Computed values

- SiH3(NiPr2) adsorbed on a bare GaN(10-10) slab, coverage 1.01 per nm², reacted: split into SiC6H16N (on Ga and N) and H (on Ga), 1 Si-H bond opened: r²SCAN+rVV10 (remark: not checked against measurements; other products may be lower) reactive adsorption energy E_ads vs. gas-phase adsorbate (more negative = stronger binding) -3.29 eV